Simulation summary

compound  symmetry  case  method  work function [eV]
In₅Bi₃  I4/mcm, tetragonal  (1 1 0) surface  r2SCAN+rVV10  4.00
Ho₂Ta₂C₃  C2/m, monoclinic  (0 0 1) surface  r2SCAN meta-GGA  3.89
Ta₅GaSn₂  I4/mcm, tetragonal  (4 1 1) surface  r2SCAN meta-GGA  4.22
Ni₃As₂  P4̄m2, tetragonal  (1 1 0) surface, spin polarization neglected  r2SCAN meta-GGA  4.80